First-principles data

Task: estimate the PBEsol result for Re on W's site at the ⟨100⟩ edge dislocation in W in Im-3m (Burgers vector ⟨100⟩, line along ⟨011⟩, glide plane (011), one defect per 8.9 Å of line).
Answer: distance between Re and its closest neighboring atom in the bulk 2.73 Å and Löwdin charge of Re in the bulk 0.23 e